Calculated properties

| Crystal | Symmetry | Theory | Result | expt. |
|---|---|---|---|---|
| LiV3OF11 | P21 | r2SCAN+U+rVV10 | density 3.39 g cm⁻³; signed distance to the hull of all other phases (positive above) 32 meV/atom | - |
| CsCuF4 | C2/c | r2SCAN+U | mean atomic volume 16.8 Å^3/atom | - |
| Mn2CoBe(210) surface | P42/mnm | DFT (r2SCAN) | work function φ 4.03 eV | - |
| RbSr2AsI2 | C2/m | DFT (r2SCAN) | density 4.03 g cm⁻³; cohesive energy of the solid 3.23 eV per atom | - |
| pentatitanium trisilicide (Ti5Si3) | I4/mcm | DFT (r2SCAN) | density 4.37 g cm⁻³; signed distance to the hull of all other phases (positive above) 47 meV/atom; cohesive energy of the solid 5.43 eV per atom; electronic DOS g(E_F) 0.68 per eV per atom | Ti5Si3 (P63/mcm): density 4.3 g/cm³ |
| CaTiRhAgBi3 | P21/m | DFT (r2SCAN) | mean atomic volume 25.3 Å^3/atom | - |
| Sr2ZnSiS5 | Cc | DFT (r2SCAN) | density 3.27 g cm⁻³; signed distance to the hull of all other phases (positive above) 84 meV/atom; cohesive energy of the solid 4.27 eV per atom | - |
| Mo4B | Pmmn | DFT (r2SCAN) | mean atomic volume 13.5 Å^3/atom | - |